- La$_{2}$Ir$_{2}$Pt$_{2}$P$_{3}$ (I$\bar{4}$m2), neutral V$_{\mathrm{Pt}}$ center, 36-atom cell, from the pure elements: r2SCAN+rVV10 defect formation enthalpy ΔH$_{f}$ 1.79 eV
- rock salt TaC, In$_{\mathrm{Ta}}$ center, 1 in 27: r2SCAN mean density of states in a window of roughly ±0.4 eV centred on E$_{F}$ 0.270 states/eV per atom